[DD-r2SCAN] baddeleyite (zirconia), Mg(Zr), total magnetic moment 0 μB for q = 0 and 1 μB for q = -1 (remark: one charge is never the lowest (negative U); one vibration describes it poorly; from an extrapolated curve; such values missed their lab check): S (q = 0, from the q = -1 geometry) = 32
[DD-r2SCAN] zinc-blende GaAs (F-43m), interstitial C, net spin 2 μB at charge 0 and 1 μB at charge -1 (remark: the spin is unsure; one vibration describes it poorly; such values missed their lab check): S (q = 0, from the q = -1 geometry) = 44, effective phonon frequency ħΩ for charge state 0 in the 0/-1 configuration coordinate diagram = 8 meV, S (q = -1, from the q = 0 geometry) = 29, effective phonon frequency ħΩ for charge state -1 in the 0/-1 configuration coordinate diagram = 15 meV, 0 K emission peak width (FWHM) for capture of a VBM hole by the -1 charge state = 0.14 eV
[DFT-HSE06] alpha-quartz silica, (Zr(Si) + Ge(Si)) complex, total magnetic moment 0 μB for q = 0 and 1 μB for q = -1 (remark: the same atoms are lower as another defect; the pair isn't bound at some charges; one vibration describes it poorly; such values missed their lab check): S (q = 0, from the q = -1 geometry) = 140, effective phonon frequency ħΩ for charge state 0 in the 0/-1 configuration coordinate diagram = 20 meV, effective phonon frequency ħΩ for charge state -1 in the 0/-1 configuration coordinate diagram = 23 meV, 0 K emission peak width (FWHM) for capture of a VBM hole by the -1 charge state = 0.65 eV
[DFT-HSE06] HZO (Pc), (Hᵢ + Mg(Hf)) complex, total magnetic moment 1 μB for q = -2 and 0 μB for q = -3 (remark: one charge is never the lowest (negative U); the pair isn't bound at some charges; one vibration describes it poorly; from an extrapolated curve; such values missed their lab check): S (q = -3, from the q = -2 geometry) = 67
[DFT-r2SCAN] monoclinic gallium oxide, (V(O) + Ti(Ga)) complex, Ga site with 6 O neighbours at a mean 2.00 Å and O site with 4 Ga neighbours at a mean 2.01 Å, magnetic moment 1 μ_B at q = +2 and 0 μ_B at q = +1, metastable configuration at q = +1 (remark: one charge is never the lowest (negative U); it has rearranged away from the named sites; the pair isn't bound at some charges; one vibration describes it poorly; from an extrapolated curve; such values missed their lab check): S (q = +1, from the q = +2 geometry) = 95
[HISS] theta-alumina, N(O), O site in a shell of 3 Al, mean radius 1.83 Å, charge states +3 and +2 with net moments of 0 μB and 1 μB respectively (remark: it has rearranged away from the named sites; the same atoms are lower as another defect; a lower electronic state was found; one vibration describes it poorly; such values missed their lab check): S (q = +3, from the q = +2 geometry) = 27, effective phonon frequency ħΩ for charge state +3 in the +3/+2 configuration coordinate diagram = 82 meV, S (q = +2, from the q = +3 geometry) = 93, effective phonon frequency ħΩ for charge state +2 in the +3/+2 configuration coordinate diagram = 60 meV
[DD-r2SCAN] monoclinic HfO2 (P21/c), Mg on Hf's site next to a vacancy of O, on the O site with 3 Hf neighbours at a mean 2.08 Å, net spin 0 μB at charge +2 and 1 μB at charge +1 (remark: one charge is never the lowest (negative U); one vibration describes it poorly; from an extrapolated curve; such values missed their lab check): S (q = +2, from the q = +1 geometry) = 37